r2SCAN meta-GGA predicts that the hydrogen interstitial (H_i) in B2Co6Ge (Immm) has a binding energy E_b of one inserted H atom of -0.08 eV, a relaxation volume of one H interstitial of 1.6 Å^3, a change in total cell magnetisation on addition of one hydrogen atom of -0.70 μB and a drop in the cell's total magnetization with one H atom added of 0.70 μB.
r2SCAN meta-GGA predicts that the hydrogen interstitial (H_i) in MoTc2V (Fm-3m) has a binding energy E_b of one inserted H atom of -0.70 eV, a relaxation volume of one H interstitial of 3.1 Å^3 and a change in total cell magnetisation on addition of one hydrogen atom of 0.79 μB.